Calculated properties

Compound	Method	Remark	ΔHr at 298 K [eV]
reaction 1/2 [CoCl2]2(g) + 2/3 SiH3CH3(g) → Co(s) + 2/3 SiCl3CH3(g) + H2(g)	ωB97M(2) with measured sublimation enthalpies	the same calculation in ωB97M-V missed its lab check	-1.90
reaction Ni(CH2CHCH2)Cp(g) + 3 CH3CH(CH3)OH(g) → Ni(s) + 3 CH3C(CH3)O(g) + 8/3 CH3CHCH2(g)	CCSD(T) with measured sublimation enthalpies	-	0.29
W deposition via WBr5(g) + 5/2 BH3(g) → W(s) + 5/2 BHBr2(g) + 5/2 H2(g)	ωB97M(2) with measured sublimation enthalpies	the same calculation in ωB97M-V missed its lab check	-3.00